Simulation summary

According to r2SCAN, FeGa8(BF3)(BF4)7 (P1, #1) has a density of 2.91 g/cm^3, an energy above the convex hull of competing phases of 101 meV atom⁻¹ and a cohesive energy (E_coh) of 4.64 eV atom⁻¹.
When Pb2VO2(SeO3)2Cl (monoclinic) is measured, the band gap is 2.41 eV. At the evGW0 level, Pb2VO2(SeO3)2Cl (P21, #4) shows a calculated band gap of 3.7 eV.
According to the study of a defect in HSE06 (with r2SCAN's lattice and size correction), interstitial Co in In4GeSe4 (Pa-3) has a HSE06 depth of the defect's deepest level from the nearer band edge of 0.60 eV.
According to r2SCAN+rVV10, a neutral Cu vacancy in Y2Cu2Ag (Cmmm) has a change in net spin moment caused by a single vacancy of 0.00 μ_B.
According to r2SCAN, intermetallic Y5Ir2Au (I4/mcm, #140) has an enthalpy of formation of -0.8 eV atom⁻¹.
According to r2SCAN, iron aluminum germanide (Fe3Al2Ge) (P63/mmc, #194) has an average volume per atom of 13 Å³/atom.
At the HSE06 level, AgCuHgSnSe4 (I-4, #82) shows a calculated direct gap E_g^dir of 0.25 eV.
Experiment gives Ag (Fm-3m) a density of 10.52 g/cm³ (given as specific gravity) and a cohesive energy of 68 kcal/mol (at 0 K). According to r2SCAN, elemental silver (Fm-3m, #225) (spin-restricted) has a density of 10.34 g/cm^3, a cohesive energy (E_coh) of 2.86 eV atom⁻¹ and a DOS at E_F of 0.258 per eV per atom.
At the r2SCAN level, Dy2SnS5 (Pbam) shows an average volume per atom of 21 Å³/atom.
At the HSE06 level, iridium vanadium nitride (Ir7VN16) (P1, #1) shows a calculated band gap of 0.0 eV.
According to r2SCAN+rVV10, NaC6H3O5N2·H2O (C2, #5) has a density of 1.92 g/cm^3, an energy above the convex hull of competing phases of 485 meV atom⁻¹ and a cohesive energy (E_coh) of 4.75 eV atom⁻¹.
At the r2SCAN level, La2Ru2Sn (C2/c) shows a density of 8.37 g/cm^3, an energy above the convex hull of competing phases of 34 meV atom⁻¹, a cohesive energy (E_coh) of 5.22 eV atom⁻¹ and a DOS at E_F of 0.34 per eV per atom.
According to r2SCAN, intermetallic Tm3UPt12 (P4/mmm, #123) has an enthalpy of formation of -1.1 eV atom⁻¹.
At the r2SCAN+rVV10 level, the (001) surface plane of TiSCl (Pmmn, #59) shows an E_vac − E_F of 5.5 eV.
According to r2SCAN, scandium titanium oxide (ScTi2O5) (Cmcm, #63) has a max. atomic moment of 0.31 μ_B, a J_s of 0.00 T and a ferromagnetic stabilization energy relative to the lowest competing magnetic order of -4 meV per magnetic atom.
According to r2SCAN, the (21-31) surface plane of Na4(O2)3 (Cc, #9) has a γ_surf of 0.4 J/m².
According to r2SCAN+rVV10, the (21-30) surface of Sc2GeN (P63/mmc) has an E_vac − E_F of 3.0 eV.
At the r2SCAN level, intermetallic GdIn (P4/mmm, #123) shows an enthalpy of formation of -0.6 eV atom⁻¹.
According to r2SCAN, Mn5Fe5Si6 (Amm2) has an average energy of a set of vacancies of 1.11 eV.
According to r2SCAN+rVV10, La4Al2O9 (P21/c) has an enthalpy of formation of -3.7 eV atom⁻¹.
According to r2SCAN+rVV10, Zr4BN3 (Cmcm, #63) has an enthalpy of formation of -1.7 eV atom⁻¹.
At the r2SCANh level, CuGeAsS (R3m, #160) shows an average volume per atom of 20 Å³/atom.
At the r2SCAN level, KRh2Ge2 (I4/mmm) shows an average volume per atom of 20 Å³/atom.
At the HSE06 level, lithium ruthenium niobium oxide (Li24RuNb7O28) (P1, #1) shows a calculated band gap of 1.4 eV.